DFT results

Formula; Symmetry; Case; Theory; Remark; Result
RuAgKCl6; P312, No. 149; neutral K_i defect, 27 atoms per supercell; r2SCAN meta-GGA; -; largest displacement of a host atom 0.442 Å
TaBSe; R-3m, No. 166; -; DFT-LDA; doubtful: it includes the strain energy of another functional's geometry; enthalpy of formation -0.8 eV atom⁻¹
Ag4ZnIn2; C2/m; (001) surface, 14.6 Å film; r2SCAN meta-GGA; -; work function φ 4.0 eV
Ga3Rh2RuSc3 (10-10) surface; P-62m, No. 189; film thickness 18.9 Å; DFT (PBEsol); -; work function φ 4.0 eV
vanadium tetraphosphide (001) surface; C2/c, No. 15; film thickness 10.8 Å; DFT (PBEsol); -; surface energy γ 1.1 J/m²
Ir4RuY5 (110) surface; P4/mmm, No. 123; film thickness 4.8 Å; DFT (PBEsol); -; surface energy γ 1.4 J/m²
La3ZnO; Imma; neutral La vacancy (13-fold site), 30-atom cell; r2SCAN meta-GGA; doubtful: a label or description may not fit the structure that was computed; density of states within about 0.4 eV of the Fermi energy 0.733 states/eV per atom
Zn3La5; P4/mmm, No. 123; neutral H_i defect, 32 atoms per supercell; HSE06 hybrid DFT; -; density of states within about 0.4 eV of the Fermi energy 0.795 states/eV per atom
SnSc4SbTe2; P2/m, No. 10; -; PET-OMAD-S (machine-learned potential); -; enthalpy of formation -1.1 eV atom⁻¹
ordered Ta2W0.5Mo2.5 (110) surface; P4/mmm, No. 123; film thickness 4.5 Å; HSE06 hybrid DFT; -; work function φ 4.6 eV
Cr5CsS8; C2/m, No. 12; -; DFT (PBEsol); not the ground state; largest on-site spin moment 2.767 μ_B
nine-layer rhombohedral barium ruthenate; -; Ag_Ru defect (site 2 of 2), 1 in every 6 substituted; HSE06 hybrid DFT; -; density of states within about 0.4 eV of the Fermi energy 0.394 states/eV per atom
Al6In2AsSb7; P3m1, No. 156; P_Sb defect (site 6 of 7), 1 in every 28 substituted; r2SCAN meta-GGA; -; "lattice constant a 4.366 Å; lattice constant c 28.76 Å; ⟨d_NN⟩ (dopant site, 4-fold coordination) 2.518 Å; relative variation of the volume per atom -1.070 %"
NiMoSrP2; I-4m2, No. 119; neutral Va_Ni defect, 25 atoms per supercell; DFT (PBEsol); -; density of states within about 0.4 eV of the Fermi energy 0.508 states/eV per atom
HfIrCu4; F-43m; neutral H interstitial, 24-atom cell, from the pure elements; SG4; doubtful: it includes the strain energy of another functional's geometry; E_f -0.1 eV
Pb2As3O6Br; P2_1/m, No. 11; Cl_Br defect, 1 in every 4 substituted; PET-OMat-S (machine-learned potential); -; substitution energy -0.3 eV
ZnTi2Ge3 (010) surface; Amm2, No. 38; film thickness 9.1 Å; r2SCAN meta-GGA; -; density of states within about 0.2 eV of the Fermi energy 0.739 states/eV per atom
SnRh8; I4/mmm, No. 139; -; r2SCAN meta-GGA; -; "lattice constant a 8.180 Å; lattice constant c 3.863 Å; volumetric mass density 12.11 g/cm^3; ⟨d_NN⟩ 2.671 Å; shortest interatomic distance 2.652 Å"
Al3Ga3PAs5; P1, No. 1; neutral Va_As defect (site 1 of 5), 24-atom supercell, referenced to the pure elements; r2SCAN meta-GGA; -; E_f 3.7 eV
VCr4Te8; P-3m1, No. 164; Sb_Te defect (4-fold site), 1 in every 16 substituted; TM; -; "density of states within about 0.4 eV of the Fermi energy 0.470 states/eV per atom; spin polarization P close to the Fermi level 54.16 %; net spin magnetic moment per cell 25.02 μ_B; largest on-site spin moment 2.984 μ_B"
MnFe2Al3; -; (101) film, about 8 Å thick ({310} on the underlying cubic axes), with Cd for the outermost Al; HSE06 hybrid DFT; doubtful; work function φ 4.0 eV
Rh5CrV2; Amm2, No. 38; -; r2SCAN meta-GGA; not the ground state; "volumetric mass density 10.33 g/cm^3; ⟨d_NN⟩ 2.625 Å; lattice constant a 4.297 Å; b-axis lattice constant 5.415 Å; lattice constant c 9.238 Å; average distance between Cr and its 12 nearest neighbours 2.671 Å"
RuCa2H6; Fm-3m, No. 225; -; PBEsol+DMFT; -; "largest paramagnetic-state d-shell local moment at long times 0.029 μ_B; maximum equal-time d-shell moment 1.194 μ_B"
Mo2WV2; R-3m, No. 166; -; r2SCAN meta-GGA; -; average volume per atom 15 Å³ per atom
TaTiO4 (010) surface; P2_1/c, No. 14; film thickness 9.4 Å; r2SCAN meta-GGA; -; "⟨d_NN⟩ 1.922 Å; extent of the slab's atomic coordinates along the surface normal 9.088 Å; shortest interatomic distance 1.866 Å"
MoWSe2Te2; P-3m1, No. 164; -; r²SCAN+rVV10; -; "lattice constant a 3.412 Å; lattice constant c 27.42 Å"
Mo2CoB2; Immm; (100) surface, 7.9 Å film; DFT-LDA; doubtful: the cells may differ in a second way, such as a distortion that only some of them made, so their differences needn't come from the stated change; work function φ 4.6 eV
RhCu2I6; R-3, No. 148; -; v2-sregTM; -; density of states within about 0.4 eV of the Fermi energy 0.857 states/eV per atom
Cs2NbBr2I4; I4/mmm; Ta substituting for Nb, 1 in 4; vdW-DF-C09; doubtful: it includes the strain energy of another functional's geometry; substitution energy 0.3 eV
Cu2GaAlSe4; I-42m; Sn substituting for Al, 1 in 5; r²SCAN+D3(BJ)-ATM; -; "net spin magnetic moment per cell 0.926 μ_B; largest on-site spin moment 0.129 μ_B"
TiWTa2C4 (100) surface; I-4m2, No. 119; film thickness 4.4 Å; PET-MAD-S 1.6 (machine-learned potential); -; surface energy γ 1.7 J/m²
GaSF; R3m, No. 160; 2D sheet, 1-layer-thick film; HISS; -; theoretical band gap 5.3 eV